Compound; Symmetry; Theory; Stabilisation of the most favourable collinear or non-collinear magnetic structure with respect to FM [meV per magnetic atom]
La4Ir6O19; I23; r2SCAN; 8
delafossite silver iron oxide; R-3m; r2SCAN+U; 12
ScMnGe; P-62m; r2SCAN; 54
Fe2GeO5; P-1; r2SCAN+U; 48